{"formula": "reaction H2O2* → 2 OH* on Ir(111) precovered with 2.5 Me-amd per nm²", "case": "1.61 nm² cell, Me-amd: N,N'-dimethylacetamidinate", "xc": "r2SCAN+rVV10//rev-vdW-DF2", "remark": "the same calculation in rev-vdW-DF2 missed its lab check on clean surfaces' barriers; any barrier to entering the layer is left out", "transition-state energy referenced to the vapor-phase reactant [eV]": -0.80}